[HSE06] 4H-carborundum, magnesium–phosphorus complex (MgSi–PC), 4H polytype, charge 0, spin 1/2, on the quasi-cubic site of C and the quasi-cubic site of Si, about Cs symmetry, nucleus: Si with 4 C at 1.87 to 1.91 Å, 1.88 Å from the atom with the most spin (remark: the isotropic part lacks core polarization): isotropic hyperfine interaction with the ²⁹Si nucleus = 25.9 MHz, anisotropic part b of the silicon-29 hyperfine interaction (where A∥ = a + 2b) = -0.94 MHz